First-principles data

compound, space group, case, functional, remark, result
HfZrO4 (HZO), "Pc, #7", "interstitial S atom (S_i), ordered alloy, at the energy minimum of the migration path", PBEsol, a rival form or path lies close; not checked against measurements, "lowest principal value of the defect elastic dipole, q = +2, Fermi energy at the valence-band maximum (expansion positive) 4.5 eV; intermediate principal value of the elastic dipole tensor (positive = expansive) for charge state +2, Fermi level at the VBM 17.4 eV; maximum eigenvalue of the elastic dipole tensor Pij for q = +2 and EF = E_VBM (positive = expansive) 31.2 eV"
diamond cubic Si, Fd-3m, "N on Si's site next to Zn on Si's site, in its lowest form at each charge", r2SCAN, -, "lowest principal value of the defect elastic dipole, q = -1, Fermi energy at the valence-band maximum (expansion positive) -14.0 eV; intermediate principal value of the elastic dipole tensor (positive = expansive) for charge state -1, Fermi level at the VBM -14.0 eV; maximum eigenvalue of the elastic dipole tensor Pij for q = -1 and EF = E_VBM (positive = expansive) -7.7 eV"